First-principles data

crystal, space group, method, remark, formation energy [eV/atom]
NiBiSe, No. 31, rVV10, -, -0.21
MgHfZrPd, No. 99, PBEsol, -, -0.40
LaBiCu₂O₂Te₂, No. 99, r2SCAN, -, -1.33
Sc3ZnAl2, P4/mmm, LDA, doubtful: it includes the strain energy of another functional's geometry, -0.45
VZn3, Cmcm, HSE06, doubtful: it includes the strain energy of another functional's geometry, 0.01
La₂ZnHg₅Si₂, No. 38, AM05, doubtful: it includes the strain energy of another functional's geometry, -0.36
W₂Zr₂S₇Se, No. 156, r2SCAN+D3(BJ), -, -1.18
Ti₂Cu₂Si₂AsP, No. 99, r2SCAN, -, -0.57
BeCdZn₂S₄, No. 38, vdW-DF-cx, doubtful: it includes the strain energy of another functional's geometry, -0.83
K₄SiGeAs₄, No. 23, r2SCAN+D3(BJ), doubtful: it includes the strain energy of another functional's geometry, -0.55
La₃Pb₂Ga, No. 164, HSE06, -, -0.62
Pt₂CuB, No. 164, PBEsol, -, -0.09